Calculated properties

| Crystal | Symmetry | Method | Result |
|---|---|---|---|
| Ca4Au4As3P | Fmm2 | r²SCAN | mean P–neighbor distance (3 nearest neighbors) 2.399 Å |
| KNaLi2Be4Sb2P2 | Cm | PBEsol | mean P–neighbor distance (3 nearest neighbors) 2.191 Å; mean Sb–neighbor distance (3 nearest neighbors) 2.428 Å |
| Rb2PdAsP | P21/m | r²SCAN | mean P–neighbor distance (3 nearest neighbors) 2.366 Å; mean As–neighbor distance (3 nearest neighbors) 2.444 Å |
| Cs2K2Cd4AsP3 | Cm | r²SCAN | mean P–neighbor distance (3 nearest neighbors) 2.557 Å; mean As–neighbor distance (3 nearest neighbors) 2.610 Å |
| Ge4As3PSe4 | P1 | r2SCAN+D3(BJ) | mean P–neighbor distance (3 nearest neighbors) 2.372 Å |